The V_Al[0] defect (site 2 of 4) in Al₄GaN₅ (space group R3m, No. 160) (40 atoms per supercell) was studied in GGA-PBEsol (remark: doubtful), where its net spin moment of the cell equals 1.048 μB. The Pᵢ[0] defect in NaSnP (space group P6₃mc, No. 186) (24 atoms per supercell) was studied in LAK, where its net spin moment of the cell equals 1 μB and its largest spin moment on one atom equals 0.194 μB. The P_Te defect in a sheet of platinum ditelluride (PtTe₂) (12.5% P doping) was studied in rSCAN, where its net spin moment of the cell equals 0.958 μB and its largest spin moment on one atom equals 0.147 μB. Within GGA-PBEsol, the I_Se defect (site 2 of 3) in a sheet of W₂Mo₂S₅Se₃ (11.1% I doping) is found to have a net spin moment of the cell of 1 μB and a largest spin moment on one atom of 0.465 μB. C substituting for N (site 1 of 6) in InAl5N6 (space group Cm) (1 in 18) was studied in r²SCAN, where its net spin moment of the cell equals 0.999 μB and its largest spin moment on one atom equals 0.324 μB. The Bi_Se defect (site 3 of 3) in Mo₂Se₃Te (space group P3m1, No. 156) (-1.5% (0001) epitaxial strain, dopant fraction 1/12) was studied in rev-vdW-DF2 (remark: doubtful), where its net spin moment of the cell equals 0.014 μB and its largest spin moment on one atom equals 0.002 μB. The Li_Mg[0] defect in orthorhombic lithium magnesium nitride (24 atoms per supercell) was studied in HSE06 (remark: doubtful), where its net spin moment of the cell equals 0.000 μB and its largest spin moment on one atom equals 0.002 μB. The Se_Br defect in CsK₃Br₄ (space group Im3̄m, No. 229) (25% Se doping) was studied in GGA-PBEsol, where its net spin moment of the cell equals 1 μB and its largest spin moment on one atom equals 0.482 μB. Within GGA-PBE, the V_Cd[0] defect (next to 2 Se and 2 Te) in Cd₈SSeTe₆ (space group Pmm2, No. 25) (32 atoms per supercell) (remark: doubtful: the moment doesn't fit the electron count, so bands are partly filled on this k-mesh) is found to have a net spin moment of the cell of 1.22 μB and a largest spin moment on one atom of 0.178 μB. The Mn_Sc defect in half-Heusler ScAuSn (space group F4̄3m, No. 216) (on 1 of 8 sublattice sites) was studied in GGA-PBE (remark: doubtful: the moment doesn't fit the electron count, so bands are partly filled on this k-mesh), where its net spin moment of the cell equals 4.222 μB and its largest spin moment on one atom equals 4.160 μB. The In_Sn defect (site 2 of 2) in ZrSn₂SSe₅ (space group P3m1, No. 156) (on 1 of 8 sublattice sites) was studied in LDA (remark: doubtful), where its net spin moment of the cell equals 0.000 μB and its largest spin moment on one atom equals 0.000 μB. Pt substituting for Mn in NaMnO2 (space group P-1) (1 in 8) was studied in GGA-PBE, where its net spin moment of the cell equals 3 μB and its largest spin moment on one atom equals 3.486 μB.